Calculated properties

Sc3MoRu4 (space group P4/mmm) by DFT-r2SCAN -> width of the hyperbolic region 0.00 eV, absorptive part ε2 of the interband dielectric function averaged from 800 to 2500 nm 31
CeIrAlH2 (space group P63/mmc) by DFT-r2SCAN -> width of the hyperbolic region 0.00 eV, absorptive part ε2 of the interband dielectric function averaged from 800 to 2500 nm 22
Sc6Ni2In (space group Immm) by DFT-r2SCAN -> width of the hyperbolic region 0.00 eV, absorptive part ε2 of the interband dielectric function averaged from 800 to 2500 nm 37
Sr2Pt6GeAs (space group C2/m) by DFT-r2SCAN -> width of the hyperbolic region 0.00 eV, absorptive part ε2 of the interband dielectric function averaged from 800 to 2500 nm 29
Au5Hf (space group Cmmm) by DFT-r2SCAN -> width of the hyperbolic region 0.00 eV, absorptive part ε2 of the interband dielectric function averaged from 800 to 2500 nm 32
AlPd4Sn2Sr (space group R-3m) by DFT-r2SCAN -> width of the hyperbolic region 0.00 eV, absorptive part ε2 of the interband dielectric function averaged from 800 to 2500 nm 18
ordered Mg0.5Zn0.5Al7 (space group Amm2) by DFT-r2SCAN -> width of the hyperbolic region 0.00 eV, absorptive part ε2 of the interband dielectric function averaged from 800 to 2500 nm 97
CuPt (space group P-6m2) by DFT-r2SCAN -> width of the hyperbolic region 0.00 eV, absorptive part ε2 of the interband dielectric function averaged from 800 to 2500 nm 31